First-principles data

r2SCAN meta-GGA predicts that the (010) surface of Y4SnTe4 (C2/m) (6.4 Å film) has a ⟨dNN⟩ of 2.995 Å, a film thickness t from the outermost nuclear positions of 4.872 Å and a shortest interatomic distance d_min of 2.949 Å. DFT (PBEsol) gives Rb2NiAs2(100) (Cmcm) (10.2 Å thin film) a ⟨dNN⟩ of 2.737 Å, a film thickness t from the outermost nuclear positions of 9.118 Å and a shortest interatomic distance d_min of 2.327 Å. r2SCAN meta-GGA gives HfV6Ge6(10-11) (P6/mmm) (3.9 Å thin film) a ⟨dNN⟩ of 2.431 Å, a film thickness t from the outermost nuclear positions of 4.604 Å and a shortest interatomic distance d_min of 2.303 Å. r2SCAN meta-GGA predicts that Au3Al2(100) (Pnma) (6.0 Å thin film) has a ⟨dNN⟩ of 2.508 Å, a film thickness t from the outermost nuclear positions of 4.493 Å and a shortest interatomic distance d_min of 2.474 Å. HSE06 hybrid DFT gives Rb2TeBr4I2(101) (I4/m) (6.4 Å thin film) a ⟨dNN⟩ of 2.946 Å, a film thickness t from the outermost nuclear positions of 3.670 Å and a shortest interatomic distance d_min of 2.714 Å. r2SCAN meta-GGA gives IrNi2Sb6(11-20) (P-31m) (6.6 Å thin film) a ⟨dNN⟩ of 2.528 Å, a film thickness t from the outermost nuclear positions of 5.399 Å and a shortest interatomic distance d_min of 2.501 Å. r2SCAN meta-GGA gives FeRhCo2(100) (I-4m2) (5.4 Å thin film) a ⟨dNN⟩ of 2.505 Å, a film thickness t from the outermost nuclear positions of 3.686 Å and a shortest interatomic distance d_min of 2.461 Å. r2SCAN meta-GGA gives NiAu2In(100) (I4/mmm) (4.0 Å thin film) a ⟨dNN⟩ of 2.600 Å, a film thickness t from the outermost nuclear positions of 3.431 Å and a shortest interatomic distance d_min of 2.591 Å. HSE06 hybrid DFT gives the (110) face of Cs2SeCl6 (cesium hexachloroselenate(IV)) (Fm-3m) (7.3 Å thin film) a ⟨dNN⟩ of 2.651 Å, a film thickness t from the outermost nuclear positions of 6.959 Å and a shortest interatomic distance d_min of 2.327 Å. r2SCAN+D3(BJ) gives a two-dimensional (2D) nanosheet of Sn2Se3 (tin sesquiselenide) (P-3m1) (2 layers thick) a ⟨dNN⟩ of 2.773 Å, a separation of the outermost nuclei along the surface normal of 15.98 Å and a mean layer spacing of 9.450 Å. r2SCAN meta-GGA gives Pd3Ge4(11-20) (R-3m) (7.9 Å thin film) a ⟨dNN⟩ of 2.474 Å, a film thickness t from the outermost nuclear positions of 6.334 Å and a shortest interatomic distance d_min of 2.418 Å. HSE06 hybrid DFT predicts that the (11-20) surface of MgHg2ZnTe4 (R3m) (4.5 Å film) has a ⟨dNN⟩ of 2.681 Å, a film thickness t from the outermost nuclear positions of 2.898 Å and a shortest interatomic distance d_min of 2.577 Å. DFT (PBEsol) gives a (110) film of Co4Ni (about 8 Å thick ({210} on the underlying cubic axes), with Ru for the outermost Co) a ⟨dNN⟩ of 2.424 Å, a separation of the outermost nuclei along the surface normal of 6.991 Å and a separation between a replacement atom and the closest atom in the rest of the thin film of 2.414 Å. DFT (PBEsol) predicts that MnPd4Cu4(100) (I4/mmm) (7.9 Å thin film) has a ⟨dNN⟩ of 2.532 Å, a film thickness t from the outermost nuclear positions of 6.602 Å and a shortest interatomic distance d_min of 2.485 Å. DFT (PBEsol) gives a (100)-oriented film of La2Ru2Ga2C (slab thickness of about 13 Å, indexed in the ordered cell, Ga atoms nearest the surface replaced with Al) a ⟨dNN⟩ of 2.278 Å, a separation of the outermost nuclei along the surface normal of 11.50 Å and a separation between a replacement atom and the closest atom in the rest of the thin film of 2.461 Å. r2SCAN meta-GGA gives Hf2Pd3In(10-10) (P-3m1) (4.0 Å thin film) a ⟨dNN⟩ of 2.661 Å, a film thickness t from the outermost nuclear positions of 2.781 Å and a shortest interatomic distance d_min of 2.512 Å.